Simulation summary

2×1-reconstructed clean Si(001) surface at +3.0% biaxial in-plane strain, neutral Al atom on Si's site, 2.51 nm² cell; HSE06-D3(BJ)//r²SCAN+rVV10 (remark: r2SCAN+rVV10 missed its lab check; a bare dimer is flat rather than buckled in some state; a structure isn't fully relaxed; its electronic state is in doubt; on this stretched face a flat dimer may be lower; the reference has a trapped carrier, so it depends on that one's depth); E(top layer) − E(layer 9): -1.39 eV; segregation energy to the 2nd atomic layer from the 9th (negative = energetically favored): -0.85 eV; energy of the atom in the third layer between the dimer rows relative to the ninth layer: -0.73 eV; energy change on moving the atom from the ninth to the fourth layer, between dimer rows: -0.49 eV; E(layer 6) − E(layer 9): -0.20 eV
2×1-reconstructed clean Ge(001) surface at −3.0% biaxial in-plane strain, neutral Sb atom on Ge's site, 1.20 nm² cell; r²SCAN+rVV10 (remark: this method missed its lab check; includes a rearrangement of the surface; the reference has a trapped carrier, so it depends on that one's depth); E(top layer) − E(layer 9): -1.78 eV
H-covered 3C-SiC(001)-2×1, neutral Ge atom on Si's site, 1.52 nm² cell; HSE06-D3(BJ)//r²SCAN+rVV10 (remark: r2SCAN+rVV10 missed its lab check); E(top layer) − E(layer 9): -0.63 eV; energy of the atom in the third layer between the dimer rows relative to the ninth layer: -0.03 eV; segregation energy to the 3rd atomic layer from the 9th, under a dimer row (negative = energetically favored): 0.03 eV
clean Ge(001)-(2×1) surface, neutral N atom on Ge's site, 1.28 nm² cell; r²SCAN+rVV10 (remark: this method missed its lab check); E(top layer) − E(layer 9): -1.87 eV; segregation energy to the 2nd atomic layer from the 9th (negative = energetically favored): -1.04 eV; segregation energy to the 3rd atomic layer from the 9th, under a dimer row (negative = energetically favored): -1.35 eV; energy change on moving the atom from the ninth to the fourth layer, between dimer rows: 0.10 eV; E(layer 4, under a dimer row) − E(layer 9): -0.98 eV; E(layer 6) − E(layer 9): -0.14 eV
Si(001)-(2×1):H at +1.5% in-plane strain, neutral Sb atom on Si's site, 2.44 nm² cell; RPBE//r²SCAN+rVV10 (remark: r2SCAN+rVV10 missed its lab check; a state is metallic, and so sensitive to the k-mesh); segregation energy from the ninth atomic layer to the top atomic layer (negative if favourable): 0.26 eV; surface segregation energy from the 9th to the 2nd atomic layer, negative if favored: -0.11 eV; third-layer between-row segregation energy relative to the ninth layer, negative if favourable: -0.12 eV; surface segregation energy from the 9th to the 3rd atomic layer (below a dimer row), negative if favored: 0.06 eV; E_seg(9→4, between dimer rows), negative if favourable: -0.08 eV; ΔE_seg, 9th-to-4th-layer under-row site, negative = favorable: 0.09 eV